First-principles data

PBEsol gives AgNiY2 (Amm2, orthorhombic) (fixed Y2PtAg cell) a density of states within about 0.2 eV of the Fermi energy of 0.707 states/eV per atom and an average electron speed at the Fermi level of 3.995 10⁵ m/s.